When an O atom (bonded to 3 In; 3.80 Å from the defect) at an O vacancy holding two H (charge +2; as one H on metal and a hydroxyl; the missing O was bonded to 1 In, 1 Ga and 1 Zn; nearest metals Zn at 1.9 Å, In at 2.1 Å, Ga at 2.7 Å, Zn at 3.4 Å and Zn at 3.4 Å) in amorphous InGaZnO4 of low density (5.53 g/cm³) is calculated with r2SCAN meta-GGA (remark: such values missed their lab check; a learned potential made the glass), the ¹⁷O quadrupole coupling C_Q (eQV_zz/h) is 4.41 MHz and the η (EFG) is 0.35.